Computed values

With r²SCAN, we obtain for an In atom (neighbours O at 2.10, 2.15, 2.18, 2.23, 2.24 and 2.34 Å; nearest metal Ga at 2.98 Å; 4.17 Å from the defect) at interstitial H (charge 0; as H on metal; nearest metals Zn at 1.7 Å, In at 1.9 Å, Ga at 2.8 Å, Zn at 2.8 Å and In at 2.9 Å) in am-InGaZnO4 (remark: a learned potential made the glass; the structure isn't a minimum in HSE06; this form is never the stable one in HSE06) a s-like net spin within the atom's PAW radius of -0.001 electrons, a p-electron spin moment of the atom within its PAW sphere of -0.001 electrons and an atomic d spin population ρ_d within the PAW radius of 0.001 electrons.